First-principles data

- amorphous InZnO_x (In/Zn = 1/2), Zn atom (neighbours O at 1.98, 1.99 and 2.01 Å; H at 1.76 Å; nearest metal Zn at 2.96 Å; 1.76 Å from the defect) at an O vacancy holding two H (charge +2; as one H on metal and a hydroxyl; the missing O was bonded to 1 In and 3 Zn; nearest metals Zn at 1.9 Å, Zn at 2.0 Å, In at 2.2 Å, Zn at 2.2 Å and Zn at 2.8 Å): r2SCAN ΔSCF (remark: not checked against measurements; a learned potential made the glass; without the cell's charged background, about 0.2 eV higher per unit of positive charge) core-level Zn 2p binding-energy shift (relative to its element's mean in the defect-free film) 0.56 eV
- H-covered Ge(111) with one adatom bound to each topmost Ge, etch step (*Ge)SiHCl2 + HF(g) → *GeH + SiHCl2F(g) (HF breaking the last Si-Ge back bond), 1.25 nm² cell: r2SCAN+rVV10 change in the cell's outward dipole (at the transition state, from the surface before the step) -0.15 e Å, Hirshfeld charge of the reacting Ge atom (at the transition state) -0.01 e, Hirshfeld charge of the reacting Si atom (at the transition state) 0.30 e, Hirshfeld charge of the reacting F atom (at the transition state) -0.14 e, Hirshfeld charge of the reacting H atom (at the transition state) 0.05 e, change in the cell's outward dipole (after the step, with any gaseous product gone, from the surface before the step) 0.15 e Å
- solid Y(C5H4SiMe3)3 (C5H4SiMe3 has SMILES C[Si](C)(C)c1cc[cH-]c1), molecular crystal, space group Pbca, 8 formula units per primitive cell: r2SCAN+rVV10//rev-vdW-DF2 (remark: the same calculation in rev-vdW-DF2 missed its lab check on differences between like compounds) static sublimation energy (no vibrations) 154.6 kJ/mol, sublimation enthalpy at 298 K (estimated as the static energy minus 2RT) 149.6 kJ/mol
- first transition state in the aqueous cleavage of the Si-O bond of Si(CH3)2(OH)-OSi(OH)3 (a cluster model of a low-k organosilicate) by water (helped by NH3), 3 further explicit waters, etchant at 1 mol/L, associative path; at this point: Si-O forms and H transfer: B3LYP-D4/C-PCM Si-O distance (bond to the leaving group) 1.664 Å, magnitude of the imaginary frequency 832 cm-1, Si-O distance (forming bond) 2.102 Å, angle between the forming bond and the bond to the leaving group 81 degrees
- ZrN (zirconium nitride) (Fm3̄m), Sᵢ center, most stable site, S takes a site of N and pushes that atom out, S next to 6 Zr, host N displaced off the lattice sites: DFT (r2SCAN) shortest S-Zr distance 2.46 Å, distance of S from the nearest ideal N site (a vacated one) 0.02 Å
- Si₂H₆* → SiH₃SiH₂* + H* step on Si-terminated t-MoSi₂(112) at a PF₃ precoverage of 4.0 nm⁻², 1.24 nm² cell: RPBE//rev-vdW-DF2 (remark: the layer has a lower arrangement that the search missed; the surface itself rearranges; counts from the reactant's rearranged layer; the top may be too high, as its layer is in a higher form than the reactant's; the search may have missed a lower arrangement of the layer; it binds differently on the clean surface) energy of the transition state less that on the clean surface, both relative to the gas 0.22 eV
- 3C-gallium phosphide, (Hᵢ + V_P) complex, charge +1, spin 1/2, about Cs symmetry, nucleus: Ga with 3 P at 2.31 to 2.32 Å, 4.03 Å from the atom with the most spin, mean of 2 alike: hybrid DFT (HSE06) (remark: this charge is never the stable one; the isotropic part lacks core polarization) principal ⁶⁹Ga hyperfine value (smallest in size) 36.5 MHz, principal ⁶⁹Ga hyperfine value (middle in size) 37.8 MHz, principal ⁶⁹Ga hyperfine value (largest in size) 82.1 MHz
- CoSi₂ (cobalt disilicide) (Fm3̄m), one added atom of silicon, having taken the site of one Co, which it pushed off: RPBE + dilute-defect thermodynamics (remark: not checked against measurements) effective formation energy at low temperature (stoichiometric crystal) 1.24 eV
- the gas-phase ligand exchange TaF5 + Ga(CH3)3 → Ta(CH3)F4 + Ga(CH3)2F: ωB97X-D3(BJ) Ta-C distance (new bond in the first product) 2.12 Å, Ta-C Mayer bond order (new bond in the first product) 1.10, Hirshfeld charge on the Ta in the first product 0.94 e, Ga-F distance (new bond in the second product) 1.78 Å, Ga-F Mayer bond order (new bond in the second product) 0.93, Hirshfeld charge on the Ga in the second product 0.59 e
- O vacancy with added 2 H near the interface of La-doped HfO2/SiO2 on Si(001), 0.2 Å into the amorphous HfO2 from interface 2, the first interface of SiO2 with HfO2: DFT (r2SCAN) (remark: one site in one model; includes a wider rearrangement of the stack; a lower structure may be missing; not checked against measurements) binding energy (positive if bound) relative to 2 free H atoms (charge +2 before and after) 4.35 eV, binding energy (positive if bound) relative to 2 free H atoms (Fermi level at mid-gap of Si) 4.35 eV, binding energy (positive if bound) relative to 2 free H atoms (Fermi level at the CBM of Si) 4.69 eV
- α-aluminum oxide (R3̄c), (Oᵢ + Ga_Al) complex, charge +1, spin 1/2, about C1 symmetry, nucleus: O with 4 Al at 1.85 to 2.05 Å, 2.26 Å from the atom with the most spin: hybrid DFT (HSE06) isotropic ¹⁷O hyperfine coupling a -26.5 MHz, axial ¹⁷O hyperfine coupling b (A∥ = a + 2b) -19.8 MHz, quadrupole coupling eQVzz/h of ¹⁷O 1.69 MHz, field-gradient asymmetry η 0.46, net spin on the atom (in its Voronoi cell) 0.112 electrons, net s spin on the atom (in its PAW sphere) 0.004 electrons
- non-polar orthorhombic (Pbcn) HfO2 with Si on 3.12% of the cation sites and Sn on 3.12% of the cation sites, stress-free, one quasi-random Hf30SiSnO64 cell: r2SCAN+rVV10 effective coordination number of Si 5.8, mean bond length of Si 1.836 Å, effective coordination number of Hf 5.8, mean bond length of Hf 2.079 Å, effective coordination number of Sn 5.9, mean bond length of Sn 2.058 Å